* cubic Rh3Cr (space group Pm-3m, no. 221): PBEsol density of states within about 0.2 eV of the Fermi level 0.911 states/eV per atom, mean Fermi velocity 4.756 10⁵ m/s, spin polarisation near the Fermi level 39.81 %, largest spin moment on one atom 1.663 μB
* hexagonal W2S3Se (space group P-6m2, no. 187), P-6m2 site ordering, fraction of unlike pairs = 15%: r2SCAN+D3(BJ) volume 18.6 Å³/atom
* rhombohedral TiSiC2 (space group R3m, no. 160): PBEsol (remark: doubtful) mean electron mass 0.78 m_e
* YGaO3 (space group P63/mmc): MACE-MPA-0 (machine-learned potential) elastic Debye temperature 509.7 K